First-principles data

| Formula | Space group | Functional | Energy relative to the composition-weighted average of SrNa2S2 and SrNa2Se2 in their P-3m1 forms [meV/atom] |
|---|---|---|---|
| monoclinic Na4S3SeSr2 | Cm, no. 8 | r2SCAN | 4.123 |